Calculated properties

compound, symmetry, method, magnetic moment [μB per atom]
BaBi2F8, "Imm2, orthorhombic", PBE, 0.0